Relaxed structures from a DFT study of interstitial H in amorphous In-Si oxide (In:Si = 5:1)

They can include metastable forms and reference structures, such as a clean host or a free molecule. Learned potentials proposed many of the starting structures, and made any amorphous part.

A periodic cell (HIn50O95Si10, charge +1), relaxed in r2SCAN:
156
Lattice="12.5959 0 0 0 12.5959 0 0 0 12.5959" pbc="T T T"
O 7.721 11.656 0.037
In 7.593 2.948 0.079
In 6.369 6.008 0.147
O 1.114 6.675 0.08
O 2.589 9.13 0.137
O 8.05 7.329 0.156
In 9.343 0.278 0.345
In 7.866 9.584 0.307
O 4.507 7.011 0.512
Si 12.48 1.485 0.569
O 2.703 4.016 0.591
O 9.29 4.071 0.744
O 9.932 9.204 0.652
O 0.021 9.995 0.901
In 10.068 7.023 1.038
In 4.504 9.277 0.983
O 10.957 1.359 1.05
In 4.481 2.967 1.208
O 4.654 11.475 1.244
O 6.271 4.096 1.278
O 11.852 4.754 1.451
In 1.131 8.242 1.594
O 8.105 1.614 1.697
In 1.271 4.989 1.75
O 2.131 11.934 1.796
O 0.824 1.879 1.853
O 9.666 11.647 2.24
Si 3.667 12.351 2.196
O 3.987 1.314 2.314
O 11.732 7.752 2.277
O 7.269 9.422 2.38
In 11.012 9.896 2.423
O 6.38 6.36 2.549
In 10.258 4.121 2.655
O 2.16 6.631 2.676
In 4.285 6.577 2.707
O 9.432 6.227 2.825
O 4.294 8.729 2.911
O 4.312 4.369 3.04
Si 7.838 1.981 3.235
Si 0.478 2.286 3.378
In 7.799 7.688 3.449
In 8.004 11.121 3.422
O 1.42 9.186 3.494
O 11.46 2.244 3.602
O 6.294 2.301 3.602
H 3.602 4.045 3.614
O 11.99 11.369 3.59
O 1.127 3.733 3.747
In 1.405 11.207 3.7
In 10.588 0.259 3.845
O 8.563 3.417 3.756
In 6.623 4.6 3.774
O 3.583 11.776 3.753
O 9.714 8.822 3.87
O 6.153 11.816 3.856
In 11.06 6.895 4.113
O 8.5 0.847 4.161
In 4.976 10.134 4.233
O 1.175 1.086 4.314
O 11.044 4.75 4.61
In 5.25 0.837 4.762
O 4.023 6.727 4.841
In 2.229 7.769 4.762
O 7.559 6.315 4.986
O 0.412 6.693 5.076
O 9.191 11.296 5.162
O 6.56 9.36 5.299
Si 2.106 0.901 5.647
O 3.532 1.637 5.638
O 5.897 4.07 5.707
In 0.467 4.641 5.707
O 3.448 9.558 5.688
O 10.58 0.996 5.847
In 10.045 3.252 5.789
O 2.022 11.837 5.839
In 9.993 9.562 5.877
O 10.607 7.493 6.126
In 4.303 5.216 6.17
O 12.094 9.908 6.193
In 8.529 0.273 6.456
O 6.437 1.014 6.497
O 2.45 4.385 6.646
In 8.699 6.743 6.617
Si 3.192 10.916 6.6
O 4.564 11.731 6.58
O 11.914 3.225 6.848
Si 6.948 9.58 6.855
O 1.398 1.488 6.961
O 2.106 7.504 7.037
In 12.535 7.61 7.043
O 8.309 8.712 7.017
O 8.687 2.384 7.142
O 9.466 4.881 7.087
In 11.952 1.086 7.351
In 6.635 2.96 7.357
O 7.322 11.073 7.397
In 3.902 8.332 7.69
O 0.107 5.67 7.829
Si 11.899 10.344 7.76
In 2.951 2.592 7.919
O 5.842 8.988 7.918
O 4.353 6.281 7.976
O 10.31 10.149 8.015
O 2.827 10.343 8.048
O 12.368 11.819 8.228
In 5.782 12.431 8.236
O 9.214 0.071 8.474
O 4.786 3.522 8.488
O 0.104 9.137 8.501
O 7.294 4.635 8.56
Si 8.894 4.922 8.622
In 2.169 5.739 8.572
In 12.027 3.869 8.881
O 9.064 6.513 8.904
O 3.996 0.887 9.033
O 1.615 3.649 9.136
O 6.837 1.653 9.175
O 11.393 1.772 9.271
In 9.062 1.875 9.426
In 8.979 10.923 9.453
O 9.794 3.962 9.575
In 5.488 5.471 9.581
In 1.832 9.428 9.648
O 1.516 0.783 9.797
O 3.811 8.575 9.947
O 1.462 7.337 9.987
O 6.042 11.35 9.994
In 5.925 9.158 10.139
In 12.261 0.06 10.305
Si 2.99 0.715 10.364
In 5.364 2.501 10.394
O 3.353 5.361 10.462
O 8.132 9.39 10.524
O 6.412 7.064 10.581
O 10.933 8.36 10.599
O 12.469 4.789 10.722
In 8.922 7.436 10.723
O 0.632 10.616 10.809
In 12.297 6.84 11.017
O 3.337 2.166 11.115
O 10.425 11.685 11.056
In 1.879 3.732 11.248
O 6.24 4.29 11.229
O 3.379 12.072 11.349
O 8.939 1.842 11.497
In 2.994 7.135 11.57
O 10.399 6.134 11.809
In 11.365 9.955 11.793
In 5.725 12.035 12.008
O 0.044 2.692 12.077
In 10.973 4.063 12.14
O 5.865 9.707 12.174
O 5.777 1.617 12.3
O 0.333 0.158 12.365
In 1.73 11.142 12.534

A periodic cell (HIn50O95Si10, charge +1), relaxed in HSE06:
156
Lattice="12.5959 0 0 0 12.5959 0 0 0 12.5959" pbc="T T T"
In 6.334 6.023 0.023
O 7.729 11.636 0.049
In 7.594 2.969 0.072
O 1.143 6.688 0.082
O 8.053 7.318 0.096
O 2.589 9.138 0.151
In 7.861 9.57 0.315
In 9.305 0.3 0.378
Si 12.482 1.482 0.549
O 4.506 7.009 0.52
O 2.701 3.992 0.593
O 9.931 9.213 0.645
O 9.338 4.03 0.743
O 0.021 9.993 0.904
O 10.954 1.355 0.989
In 4.495 9.277 0.977
In 10.054 7.066 1.069
In 4.494 2.98 1.217
O 6.242 4.149 1.161
O 4.659 11.469 1.222
O 11.894 4.74 1.5
In 1.133 8.239 1.598
O 8.081 1.641 1.703
O 0.808 1.856 1.85
In 1.308 4.976 1.771
O 2.144 11.935 1.778
Si 3.68 12.346 2.179
O 4.018 1.302 2.288
O 11.733 7.774 2.296
O 9.665 11.66 2.265
O 7.34 9.41 2.396
In 11.008 9.906 2.425
O 6.396 6.335 2.64
In 10.267 4.133 2.669
O 2.178 6.629 2.665
In 4.312 6.57 2.706
O 9.453 6.237 2.832
O 4.369 8.72 2.9
O 4.321 4.364 3.018
Si 7.84 2.009 3.243
Si 0.465 2.269 3.37
In 8.004 11.132 3.425
In 7.8 7.69 3.493
O 1.468 9.185 3.482
O 11.451 2.219 3.591
O 6.304 2.333 3.623
H 3.622 4.03 3.591
O 11.999 11.375 3.57
O 8.559 3.446 3.748
In 1.411 11.204 3.671
O 3.586 11.758 3.727
O 1.112 3.713 3.751
In 10.589 0.246 3.888
In 6.667 4.642 3.872
O 9.737 8.82 3.889
O 6.153 11.808 3.858
In 11.062 6.904 4.126
O 8.509 0.875 4.161
In 4.973 10.132 4.239
O 1.172 1.077 4.305
O 11.034 4.741 4.628
In 5.273 0.84 4.751
O 3.995 6.696 4.832
In 2.225 7.755 4.757
O 7.637 6.326 5.034
O 0.409 6.679 5.077
O 9.177 11.312 5.168
O 6.546 9.348 5.308
Si 2.124 0.891 5.62
O 3.544 1.619 5.589
O 5.877 4.101 5.74
In 0.465 4.63 5.705
O 3.46 9.553 5.684
In 10.051 3.269 5.829
O 2.033 11.83 5.815
O 10.582 1.005 5.873
In 9.984 9.577 5.878
O 10.628 7.511 6.14
In 4.255 5.207 6.173
O 12.062 9.955 6.171
In 8.521 0.286 6.466
O 6.437 1.008 6.493
Si 3.194 10.909 6.588
O 4.559 11.727 6.593
O 2.425 4.369 6.652
In 8.742 6.759 6.673
O 1.418 1.481 6.935
O 11.923 3.232 6.863
Si 6.935 9.57 6.862
O 2.101 7.51 7.019
In 12.544 7.596 7.047
O 8.309 8.721 7.013
O 8.669 2.4 7.129
O 9.496 4.9 7.138
In 11.978 1.097 7.348
In 6.613 2.95 7.356
O 7.292 11.064 7.393
In 3.888 8.332 7.701
Si 11.891 10.356 7.738
O 0.107 5.67 7.84
In 2.922 2.584 7.945
O 5.838 8.958 7.924
O 4.302 6.272 7.973
O 10.309 10.151 8.018
O 2.81 10.328 8.026
O 12.351 11.826 8.221
In 5.777 12.418 8.241
O 9.15 0.067 8.488
O 4.758 3.506 8.476
O 7.269 4.646 8.514
O 0.106 9.147 8.459
Si 8.863 4.909 8.647
In 2.147 5.735 8.583
In 12.012 3.868 8.894
O 3.983 0.873 9.018
O 9.017 6.497 8.967
O 1.595 3.651 9.145
O 6.812 1.649 9.152
O 11.385 1.767 9.258
In 9.037 1.863 9.44
In 5.45 5.446 9.543
In 9.008 10.914 9.463
O 9.747 3.935 9.592
In 1.813 9.434 9.628
O 1.512 0.781 9.776
O 3.784 8.601 9.942
O 1.463 7.349 9.979
O 6.009 11.338 10.007
In 5.912 9.152 10.149
In 12.264 0.057 10.29
Si 2.983 0.711 10.348
In 5.365 2.485 10.389
O 3.313 5.364 10.468
O 8.137 9.37 10.501
O 6.244 7.048 10.603
O 11.001 8.369 10.614
O 12.448 4.796 10.719
In 9.041 7.48 10.744
O 0.643 10.611 10.809
In 12.342 6.841 11.048
O 10.446 11.661 11.021
O 3.335 2.168 11.078
O 6.248 4.273 11.143
In 1.895 3.729 11.249
O 3.359 12.08 11.343
O 8.843 1.784 11.491
In 3.012 7.152 11.557
In 11.385 9.973 11.805
O 10.46 6.173 11.875
In 5.744 12.04 12.009
O 0.071 2.709 12.085
In 11.038 4.104 12.199
O 5.876 9.688 12.186
O 0.342 0.163 12.339
O 5.769 1.608 12.285
In 1.739 11.149 12.523

A periodic cell (In50O95Si10), relaxed in r2SCAN:
155
Lattice="12.5959 0 0 0 12.5959 0 0 0 12.5959" pbc="T T T"
In 7.529 2.923 0.094
O 1.114 6.678 0.084
O 8.057 7.307 0.113
O 2.623 9.124 0.116
In 6.365 5.981 0.197
In 7.91 9.557 0.233
In 9.353 0.303 0.324
O 4.515 7.021 0.506
Si 12.502 1.453 0.565
O 9.969 9.169 0.625
O 2.682 4.061 0.73
O 9.218 4.076 0.762
In 4.551 9.278 0.94
O 0.045 9.99 0.869
O 10.967 1.37 1.026
In 10.105 6.973 0.98
O 4.709 11.493 1.216
O 6.223 4.071 1.363
O 11.79 4.754 1.413
In 1.162 8.264 1.576
O 8.08 1.593 1.706
O 2.174 11.922 1.739
In 4.347 3.263 1.807
In 1.193 5.056 1.785
O 0.815 1.813 1.88
Si 3.701 12.367 2.149
O 11.759 7.728 2.248
O 9.667 11.655 2.213
O 3.979 1.331 2.292
O 7.297 9.462 2.303
In 11.033 9.895 2.381
O 6.421 6.448 2.474
In 10.213 4.122 2.642
O 2.17 6.668 2.708
O 9.44 6.245 2.789
In 4.318 6.645 2.793
O 4.29 8.777 2.871
Si 7.785 1.984 3.238
Si 0.437 2.281 3.376
In 7.839 7.737 3.374
In 7.995 11.141 3.382
O 4.428 4.612 3.478
O 1.393 9.228 3.474
O 12.003 11.39 3.539
O 11.417 2.229 3.594
O 6.237 2.278 3.609
O 8.51 3.426 3.747
O 1.046 3.747 3.719
In 1.421 11.254 3.655
O 3.589 11.804 3.719
In 10.567 0.242 3.838
In 6.647 4.684 3.803
O 9.747 8.833 3.835
O 6.149 11.822 3.838
In 11.053 6.894 4.085
O 8.479 0.865 4.168
In 4.959 10.152 4.218
O 1.151 1.114 4.342
O 11.008 4.74 4.592
In 5.234 0.806 4.794
In 2.155 7.804 4.755
O 7.572 6.381 4.921
O 4.036 6.955 4.992
O 0.382 6.675 5.069
O 9.195 11.297 5.12
O 6.581 9.37 5.222
Si 2.094 0.919 5.665
O 3.524 1.649 5.655
In 0.437 4.617 5.694
O 3.428 9.587 5.656
O 10.58 0.963 5.841
In 10.033 3.225 5.769
O 6.002 4.149 5.791
In 4.193 5.075 5.822
In 9.997 9.566 5.847
O 2.027 11.854 5.824
O 10.591 7.488 6.101
O 12.089 9.906 6.173
In 8.525 0.26 6.452
O 6.437 1.026 6.5
O 4.571 11.74 6.537
O 2.415 4.336 6.592
In 8.676 6.745 6.585
Si 3.193 10.926 6.595
O 11.895 3.206 6.839
Si 6.95 9.588 6.785
O 1.396 1.485 6.991
O 9.402 4.863 7.017
O 2.043 7.541 7.04
O 8.307 8.721 6.969
O 8.703 2.358 7.14
In 12.491 7.568 7.06
In 11.947 1.068 7.345
O 7.311 11.082 7.317
In 6.646 2.969 7.38
In 3.964 8.19 7.464
Si 11.892 10.328 7.741
O 0.116 5.631 7.818
O 5.83 8.977 7.821
In 2.975 2.588 7.934
O 4.305 6.145 7.86
O 10.299 10.15 7.991
O 2.849 10.353 8.034
O 12.377 11.797 8.209
In 5.792 12.436 8.217
O 9.202 0.052 8.48
In 2.211 5.72 8.537
O 0.069 9.112 8.495
O 4.805 3.486 8.558
O 7.326 4.602 8.623
Si 8.917 4.908 8.581
O 9.109 6.504 8.838
In 12.073 3.831 8.887
O 3.997 0.859 9.004
O 6.866 1.649 9.164
O 1.655 3.655 9.151
O 11.414 1.742 9.27
In 9.069 1.869 9.424
O 9.853 3.955 9.502
In 5.472 5.457 9.538
In 8.991 10.911 9.47
In 1.865 9.351 9.557
O 1.532 0.767 9.804
O 3.825 8.486 9.871
O 6.076 11.288 9.916
O 1.456 7.28 9.974
In 5.908 9.117 10.062
In 12.288 0.021 10.286
Si 3.014 0.702 10.351
In 5.389 2.507 10.426
O 3.374 5.335 10.494
O 6.452 7.06 10.467
O 8.149 9.348 10.485
O 10.937 8.292 10.604
O 12.472 4.723 10.748
In 8.889 7.374 10.68
O 0.682 10.561 10.762
In 12.294 6.766 11.011
O 10.468 11.644 11.021
O 3.355 2.147 11.107
In 1.931 3.723 11.305
O 6.267 4.321 11.276
O 3.416 12.049 11.317
O 9.1 1.972 11.511
In 3.01 7.13 11.555
In 11.408 9.907 11.749
O 10.366 6.046 11.755
In 5.787 11.992 11.933
O 6.008 1.474 12.11
O 0.093 2.676 12.104
In 10.891 3.942 12.106
O 5.892 9.703 12.112
O 0.331 0.118 12.358
In 1.769 11.125 12.477
O 7.817 11.621 12.505

A periodic cell (HIn50O95Si10, charge -1), relaxed in r2SCAN:
156
Lattice="12.5959 0 0 0 12.5959 0 0 0 12.5959" pbc="T T T"
O 0.883 2.928 0.119
O 1.081 6.587 0.054
O 8.042 7.305 0.147
In 7.49 2.949 0.199
O 2.618 9.079 0.229
In 7.96 9.571 0.212
In 9.46 0.412 0.276
O 11.132 1.819 0.44
In 6.419 5.94 0.408
Si 0.153 1.565 0.535
O 4.571 7.035 0.542
O 9.999 9.147 0.605
O 9.085 4.182 0.821
O 0.05 9.96 0.829
O 3.033 4.326 0.876
In 10.157 6.891 0.942
In 4.595 9.242 0.941
O 4.787 11.43 1.224
O 11.648 4.845 1.398
O 6.271 4.078 1.58
In 1.141 4.913 1.576
In 1.118 8.17 1.566
O 2.199 11.772 1.696
O 8.163 1.638 1.777
O 3.89 1.269 1.982
In 4.414 3.203 2.029
O 0.582 1.334 2.093
Si 3.706 12.305 2.075
O 9.751 11.802 2.164
O 11.726 7.73 2.269
O 7.329 9.555 2.297
In 11.036 9.893 2.338
O 6.365 6.526 2.588
In 10.106 4.165 2.667
In 4.208 6.578 2.746
O 9.389 6.302 2.789
O 2.066 6.553 2.761
O 4.269 8.709 2.873
Si 7.728 2.016 3.292
In 7.997 11.314 3.26
Si 0.186 2.183 3.39
In 7.823 7.842 3.407
O 11.149 2.238 3.474
O 0.887 3.639 3.53
O 1.36 9.145 3.474
O 12.009 11.348 3.52
O 6.141 2.185 3.583
O 4.435 4.628 3.635
In 1.433 11.164 3.611
O 3.613 11.739 3.638
O 8.412 3.462 3.832
In 6.679 4.82 3.916
O 9.755 8.876 3.851
In 10.574 0.17 3.982
O 6.174 11.789 3.965
In 10.964 6.946 4.112
O 8.429 0.898 4.224
In 4.949 10.128 4.156
O 0.661 1.199 4.625
O 10.954 4.742 4.588
In 2.028 7.694 4.746
In 5.157 0.759 4.875
O 3.273 1.605 4.881
O 7.661 6.48 4.958
O 3.946 6.908 5.09
O 9.186 11.339 5.077
O 0.252 6.667 5.175
O 6.47 9.217 5.224
In 0.384 4.551 5.444
Si 2.001 0.954 5.544
O 3.444 9.668 5.691
O 1.953 11.875 5.689
In 10.001 3.236 5.819
In 4.084 4.853 5.821
O 10.573 1.014 5.914
O 6.076 4.312 5.884
In 9.969 9.62 5.865
O 12.041 10.024 6.129
O 10.552 7.549 6.154
In 8.455 0.293 6.456
O 6.383 1.122 6.534
O 2.139 4.664 6.531
O 4.42 11.969 6.548
H 4.087 2.877 6.634
Si 3.118 11.023 6.591
In 8.653 6.813 6.686
Si 6.867 9.608 6.75
O 11.945 3.296 6.85
O 1.59 1.493 7.006
O 9.392 4.891 7.001
In 4.119 7.968 6.974
O 8.257 8.812 7.009
O 2.01 7.646 7.119
O 7.152 11.15 7.139
O 8.665 2.377 7.172
In 12.416 7.512 7.175
In 12.088 1.138 7.294
In 6.594 3.041 7.459
Si 11.897 10.384 7.704
O 5.717 9.026 7.779
O 4.288 6.094 7.877
O 10.305 10.212 8.002
In 3.074 2.62 8.097
O 2.691 10.647 8.054
O 12.399 11.851 8.173
In 5.781 12.48 8.236
O 9.087 0.035 8.496
O 12.504 5.869 8.456
O 0.054 9.16 8.459
Si 8.967 4.91 8.583
In 2.208 5.835 8.553
O 7.387 4.615 8.707
O 9.176 6.511 8.829
O 4.904 3.603 8.866
In 12.139 3.794 8.957
O 4.084 0.898 9.109
O 6.883 1.661 9.191
O 11.462 1.715 9.242
O 1.748 3.777 9.206
In 9.065 1.884 9.396
In 1.938 9.325 9.414
O 9.901 3.93 9.466
In 5.508 5.511 9.627
In 9.064 10.933 9.556
O 1.606 0.886 9.826
O 6.131 11.303 9.911
O 1.489 7.33 10.041
In 5.865 9.156 10.034
O 3.817 8.615 10.117
In 12.383 12.59 10.239
O 6.563 7.16 10.279
Si 3.072 0.734 10.424
In 5.503 2.521 10.544
O 8.203 9.381 10.536
O 3.445 5.434 10.575
O 10.943 8.219 10.572
In 12.235 6.566 10.747
In 8.826 7.358 10.677
O 0.716 10.552 10.703
O 12.381 4.441 10.932
O 10.551 11.659 11.055
O 3.467 2.151 11.197
In 2.241 3.832 11.394
O 6.337 4.394 11.448
O 3.439 12.051 11.357
O 9.029 2.061 11.496
In 2.994 7.213 11.615
O 10.291 5.993 11.672
In 11.459 9.823 11.685
In 5.852 11.973 11.955
In 10.716 3.862 12.133
O 5.946 9.712 12.115
O 6.08 1.447 12.193
O 0.459 0.235 12.275
In 1.774 11.063 12.427
O 7.906 11.67 12.54

A periodic cell (HIn50O95Si10, charge -1), relaxed in HSE06:
156
Lattice="12.5959 0 0 0 12.5959 0 0 0 12.5959" pbc="T T T"
In 7.56 2.942 0.137
O 8.018 7.29 0.128
O 1.237 6.633 0.243
In 7.912 9.56 0.236
O 2.615 9.136 0.268
In 9.316 0.338 0.364
In 6.383 5.922 0.393
Si 12.547 1.46 0.481
O 4.548 6.989 0.591
O 9.973 9.183 0.598
O 9.31 4.046 0.728
O 11 1.358 0.846
O 2.771 4.042 0.831
In 10.15 7.023 0.933
O 0.027 9.978 0.853
In 4.571 9.231 0.955
O 4.71 11.419 1.197
O 6.26 4.028 1.488
O 11.812 4.822 1.506
In 1.141 8.238 1.612
O 2.149 11.896 1.72
O 8.105 1.634 1.771
In 1.25 5.07 1.763
O 0.787 1.724 1.861
In 4.391 3.207 1.941
O 4.018 1.254 2.103
Si 3.693 12.311 2.103
O 11.731 7.779 2.285
O 7.35 9.479 2.33
O 9.666 11.7 2.258
In 11.009 9.919 2.354
In 10.179 4.13 2.644
O 6.42 6.429 2.593
O 9.438 6.284 2.73
In 4.308 6.62 2.838
O 2.179 6.61 2.869
O 4.381 8.716 2.898
Si 7.769 2.016 3.297
Si 0.329 2.232 3.306
In 7.848 7.762 3.398
In 8.004 11.174 3.396
O 11.303 2.23 3.463
O 1.434 9.183 3.495
O 11.99 11.359 3.538
O 0.983 3.679 3.643
O 4.44 4.607 3.586
In 1.415 11.204 3.621
O 3.59 11.686 3.634
O 6.217 2.259 3.672
O 8.474 3.47 3.78
In 10.572 0.225 3.923
In 6.676 4.732 3.946
O 9.733 8.872 3.854
O 6.173 11.805 3.926
In 10.967 6.929 4.087
O 8.483 0.913 4.232
In 4.956 10.149 4.199
O 0.87 1.086 4.373
O 10.952 4.73 4.588
In 2.073 7.717 4.772
In 5.248 0.779 4.884
O 3.387 1.585 4.946
O 7.684 6.428 4.959
O 0.266 6.681 5.106
O 4.004 6.903 5.117
O 9.204 11.344 5.154
O 6.513 9.289 5.252
Si 2.068 0.933 5.489
In 0.374 4.578 5.484
O 3.488 9.662 5.716
O 1.997 11.867 5.718
In 10.02 3.245 5.847
In 4.065 4.846 5.818
O 10.625 1.046 5.881
O 6.04 4.286 5.909
In 9.969 9.59 5.861
O 10.542 7.522 6.11
O 12.094 9.865 6.144
In 8.5 0.298 6.497
O 2.136 4.743 6.534
O 6.429 1.101 6.563
Si 3.157 11.015 6.614
O 4.461 11.951 6.578
H 4.043 2.901 6.654
In 8.67 6.787 6.686
Si 6.885 9.602 6.798
O 1.546 1.552 6.88
O 11.938 3.327 6.867
O 9.397 4.887 7.036
In 12.46 7.609 7.039
In 4.132 7.959 6.994
O 8.262 8.771 7.028
O 2.023 7.669 7.054
O 8.687 2.376 7.192
O 7.18 11.125 7.234
In 12.104 1.147 7.29
In 6.603 3.031 7.491
Si 11.933 10.35 7.693
O 5.725 8.996 7.798
O 4.246 6.113 7.925
O 10.333 10.204 7.932
In 3.048 2.608 8.098
O 2.716 10.609 8.062
O 12.405 11.832 8.117
O 12.463 5.947 8.321
In 5.788 12.482 8.27
O 9.088 0.014 8.521
O 0.067 9.145 8.493
Si 8.965 4.892 8.614
In 2.177 5.842 8.563
O 7.385 4.62 8.711
O 4.891 3.608 8.874
In 12.112 3.814 8.946
O 9.199 6.486 8.882
O 4.07 0.934 9.125
O 1.691 3.761 9.14
O 6.857 1.67 9.203
O 11.478 1.718 9.213
In 9.052 1.845 9.441
O 9.906 3.914 9.496
In 1.954 9.346 9.462
In 9.141 10.861 9.515
In 5.459 5.505 9.644
O 1.584 0.833 9.735
O 1.448 7.351 10.048
O 5.96 11.307 9.954
In 5.817 9.17 10.062
O 3.786 8.593 10.183
In 12.374 12.572 10.211
O 6.515 7.16 10.272
Si 3.021 0.755 10.409
In 12.056 6.772 10.354
O 10.783 8.382 10.481
O 8.114 9.415 10.501
In 5.436 2.524 10.553
O 3.354 5.41 10.593
In 8.721 7.396 10.663
O 0.736 10.529 10.735
O 12.509 4.775 10.785
O 10.577 11.591 10.957
O 3.334 2.2 11.16
In 2.016 3.832 11.358
O 6.341 4.404 11.425
O 3.384 12.103 11.372
O 8.94 1.861 11.501
O 10.385 6.139 11.699
In 2.944 7.184 11.653
In 11.475 9.847 11.704
In 5.794 11.989 11.969
O 5.92 9.675 12.145
O 0.427 0.167 12.249
O 6.016 1.47 12.188
O 0.201 2.773 12.154
In 11.06 4.126 12.199
In 1.78 11.093 12.46
O 7.816 11.623 12.576

A periodic cell (HIn50O95Si10, charge +1), relaxed in r2SCAN:
156
Lattice="12.5959 0 0 0 12.5959 0 0 0 12.5959" pbc="T T T"
In 7.492 2.974 0.132
In 6.37 6.11 0.082
O 1.106 6.694 0.097
O 8.104 7.37 0.113
O 2.613 9.143 0.227
In 9.328 0.297 0.32
In 7.921 9.609 0.255
Si 12.42 1.445 0.6
O 2.505 4.023 0.573
O 4.51 7.021 0.559
O 9.98 9.203 0.615
In 4.093 2.625 0.689
O 9.139 4.137 0.798
O 0.02 10.001 0.869
In 10.163 7.005 0.976
In 4.543 9.248 1.01
O 10.945 1.214 1.219
O 5.661 3.927 1.246
O 4.686 11.431 1.279
O 11.761 4.811 1.38
In 1.164 8.281 1.588
O 8.001 1.671 1.722
O 0.799 1.884 1.85
In 1.187 5.085 1.771
O 2.132 11.879 1.801
O 3.941 1.29 2.187
H 5.427 4.027 2.196
O 9.624 11.635 2.21
Si 3.662 12.319 2.182
O 11.785 7.752 2.262
O 7.302 9.463 2.336
O 6.559 6.284 2.366
In 11.029 9.928 2.379
In 10.238 4.181 2.658
O 2.246 6.657 2.712
O 9.493 6.276 2.787
In 4.422 6.579 2.768
O 4.383 8.704 2.959
Si 7.785 2.014 3.284
In 7.896 7.704 3.269
Si 0.477 2.366 3.361
In 7.998 11.148 3.424
O 1.416 9.255 3.471
O 11.978 11.433 3.547
O 11.456 2.346 3.597
In 10.602 0.363 3.683
O 1.071 3.839 3.689
O 4.678 4.738 3.695
In 1.389 11.271 3.736
O 6.286 2.324 3.767
O 8.558 3.45 3.788
O 9.777 8.854 3.845
O 3.593 11.837 3.765
O 6.155 11.841 3.873
O 8.536 0.868 4.129
In 6.786 4.752 4.088
In 11.077 6.953 4.11
O 1.185 1.21 4.337
In 4.949 10.189 4.255
O 11.016 4.811 4.629
In 2.179 7.803 4.682
In 5.256 0.82 4.856
O 7.631 6.506 4.942
O 0.421 6.729 5.079
O 4.051 7.01 5.132
O 9.081 11.265 5.205
O 6.447 9.391 5.397
Si 2.104 0.983 5.672
O 3.547 1.7 5.701
In 0.446 4.665 5.699
O 3.39 9.657 5.712
O 10.608 0.976 5.769
In 10.055 3.253 5.774
In 4.214 4.996 5.79
O 2.026 11.919 5.815
In 10.016 9.594 5.862
O 6.12 4.26 6.013
O 10.632 7.529 6.133
O 12.124 9.956 6.174
In 8.579 0.278 6.466
O 6.485 0.998 6.561
O 2.424 4.355 6.584
In 8.737 6.784 6.637
O 4.559 11.8 6.581
Si 3.166 10.996 6.664
O 11.907 3.227 6.823
Si 6.94 9.584 6.915
O 1.401 1.519 7.011
In 4.167 8.028 7.04
O 8.314 8.736 7.021
O 9.341 4.864 7.064
O 2.109 7.618 7.143
In 12.556 7.627 7.059
O 8.766 2.358 7.171
In 11.934 1.078 7.317
In 6.72 2.933 7.445
O 7.327 11.046 7.526
Si 11.926 10.365 7.748
O 0.132 5.666 7.782
O 4.352 6.107 7.85
In 2.974 2.625 7.941
O 5.804 8.932 7.928
O 10.333 10.162 7.986
O 2.764 10.623 8.133
O 12.39 11.839 8.225
In 5.776 12.411 8.267
O 9.291 0.066 8.472
In 2.245 5.811 8.522
O 0.086 9.146 8.508
O 4.827 3.477 8.586
Si 8.896 4.911 8.646
In 12.066 3.876 8.848
O 7.334 4.53 8.779
O 9.056 6.513 8.88
O 1.653 3.714 9.121
O 4.046 0.959 9.167
O 6.942 1.588 9.216
O 11.438 1.773 9.253
In 8.976 10.903 9.406
In 9.157 1.859 9.457
O 9.882 3.981 9.55
In 5.447 5.455 9.549
In 1.929 9.345 9.496
O 1.545 0.901 9.882
O 1.447 7.285 9.981
O 5.927 11.302 9.998
O 3.788 8.572 10.145
In 5.831 9.122 10.13
In 12.312 0.048 10.29
In 5.456 2.483 10.355
Si 3.006 0.767 10.456
O 3.399 5.373 10.485
O 8.103 9.386 10.475
O 6.385 7.021 10.576
O 10.94 8.333 10.596
O 12.444 4.748 10.73
In 8.932 7.454 10.693
O 0.708 10.583 10.755
In 12.299 6.804 11.005
O 10.445 11.695 11.035
In 1.764 3.814 11.224
O 3.33 2.234 11.262
O 6.313 4.277 11.375
O 3.388 12.155 11.466
O 9.071 1.999 11.561
In 3.002 7.157 11.583
O 10.368 6.082 11.741
In 11.417 9.959 11.728
In 5.705 11.958 11.996
O 12.433 2.636 12.09
In 10.785 3.987 12.069
O 5.796 1.541 12.208
O 5.901 9.679 12.188
O 0.325 0.145 12.378
In 1.728 11.109 12.518
O 7.739 11.681 12.538
